Simulation summary

* NaIO3 (Pnma), neutral Na vacancy, 40-atom cell, from the pure elements: r²SCAN formation energy 5.43 eV
* SnGe5Si8 (Cm, monoclinic), neutral vacancy on the Si sublattice (site 5 of 8), relative to the pure elements, supercell of 28 atoms: PET-OMat-S (machine-learned potential) formation energy 1.46 eV
* MoCo6Al (P-6m2, hexagonal), neutral Mo-on-Co antisite (site 2 of 2), relative to the pure elements, supercell of 24 atoms: PET-OMat-S (machine-learned potential) formation energy 0.80 eV
* TaNb3Co8 (P3m1, trigonal), neutral vacancy on the Co sublattice (site 1 of 4), relative to the pure elements, supercell of 36 atoms: GGA-PBEsol formation energy 2.31 eV
* Ga3AlPAs3 (Pc, monoclinic), neutral vacancy on the As sublattice (next to 2 Al and 2 Ga), relative to the pure elements, supercell of 32 atoms: LAK (remark: doubtful: it includes the strain energy of another functional's geometry) formation energy 2.57 eV
* U4Re7Si6 (Im-3m), neutral Si interstitial, 34-atom cell, from the pure elements: r2SCAN+D3(BJ) formation energy 3.35 eV
* Hf5S8Se2, neutral Hf vacancy (next to 4 S and 2 Se) in a sheet, 30-atom cell, from the pure elements: r2SCAN+D3(BJ) (remark: doubtful: it includes the strain energy of another functional's geometry) formation energy 7.93 eV
* W2Mo2Se3Te5 (P3m1, trigonal), neutral vacancy on the Te sublattice (site 1 of 5), relative to the pure elements, supercell of 36 atoms: PET-OMAD-S (machine-learned potential) (remark: doubtful: it includes the strain energy of another functional's geometry) formation energy 2.55 eV
* Mg2STe (R3m), neutral Te vacancy, 64-atom cell, from the pure elements: LDA (remark: doubtful: it includes the strain energy of another functional's geometry) formation energy 2.80 eV
* LaRhGa5 (P4/mmm, tetragonal), neutral La interstitial, relative to the pure elements, supercell of 28 atoms: r²SCAN formation energy -1.78 eV
* Ti2Mo2S5Se3 (P3m1, trigonal), neutral vacancy on the Mo sublattice (next to 3 S and 3 Se), relative to the pure elements, supercell of 36 atoms: r2SCAN+D3(BJ) formation energy 5.95 eV
* NbMo7 (R-3m, rhombohedral), neutral Mo-on-Nb antisite, molybdenum-rich, 32 atoms/cell: HSE06 (remark: doubtful: it includes the strain energy of another functional's geometry) formation energy 0.06 eV
* Sn7ZnO8 (Amm2, orthorhombic), neutral vacancy on the Sn sublattice (site 1 of 5), relative to the pure elements, supercell of 32 atoms: rMS-RPBEl (remark: doubtful: it includes the strain energy of another functional's geometry) formation energy 1.59 eV
* La3CoGaS7 (P63), neutral S vacancy (site 3 of 3), 24-atom cell, from the pure elements: GGA-PBEsol (remark: doubtful) formation energy 2.64 eV
* NbCo (P63/mmc, hexagonal), neutral vacancy on the Nb sublattice (16-fold site), niobium-rich, 36 atoms/cell: GGA-PBEsol formation energy 2.89 eV
* GaAlPSb (P-4m2, tetragonal), neutral Al-on-Ga antisite, relative to the pure elements, supercell of 32 atoms: r²SCAN formation energy -0.26 eV